Computed values

compound, space group, functional, result
Zr3CrS6, R-3, r2SCAN, average net Bader charge per Cr atom 1.22 e; average net Bader charge per Zr atom 2.01 e; average net Bader charge per S atom -1.21 e
AuMnCr2N, Pmm2, r²SCAN+SOC, magnetocrystalline anisotropy coefficient 1.09 MJ/m³; magnetic anisotropy energy (MAE) 0.15 meV per magnetic atom
Sc2Co3Si, P63/mmc, r2SCAN, Co quadrupolar coupling magnitude 22.1 MHz; position of the highest-frequency peak in the cobalt NQR spectrum 4.67 MHz; principal EFG component Vzz at the Si site -0.44 ×10²¹ V/m²; Si-site field-gradient asymmetry parameter 0.00
MoSe2Cl12, Fdd2, r²SCAN+U+rVV10, average Bader volume of Mo 12.4 Å3; average Bader volume of Se 14.4 Å3; average Bader volume of Cl 28.5 Å3